formula  symmetry  theory  result
Pb(SeH)Br  #12  r2SCAN+rVV10  electrons per atom (filled shells, Pb 6s) 2.0; band centre from the valence band top (filled shells, Pb 6s) -7.05 eV; electrons per atom (filled shells, Pb 6p) 1.5; electrons per atom (filled shells, H 1s) 0.6; band centre from the valence band top (filled shells, H 1s) -4.46 eV; electrons per atom (filled shells, Se 4p) 4.4
gadolinium iron oxide Gd3FeO6  #36  r2SCAN+U shifted to the HSE06 gap  refractive index at long wavelengths 2.02; electronic permittivity 4.09; refractive index at 589 nm 2.07; birefringence at long wavelengths 0.037; birefringence at 589 nm 0.042; Abbe number 32